DFT results

Task: estimate the HSE06 result for Pd (palladium) (#166) (remark: doubtful).
Answer: mean carrier speed at the Fermi energy 3.233 10⁵ m/s

Q: What does vdW-DF3-opt1 give for WRh (#51) (remark: without LO-TO splitting)?
A: The ω_max(Γ) is 223 cm^-1.

Task: estimate the r2SCAN+rVV10 result for ZnTlAlSeS2Te (#1).
Answer: direction-averaged hole mass mh (harmonic mean) 0.300 mₑ and mixing energy relative to ZnTlAlSe3Te and ZnTlAlS3Te in the P1 structure -1.279 meV/atom

Q: What does r2SCAN give for RbKMg2Sb2 (#99) (remark: doubtful)?
A: The direction-averaged hole mass mh (harmonic mean) is 0.540 mₑ.